Simulation summary

Crystal  Symmetry  Case  Method  Formation energy [eV]
Fr₂TlInF₆  Fm3̄m, #225  neutral vacancy on the F sublattice, F-rich  r2SCAN meta-GGA  5.26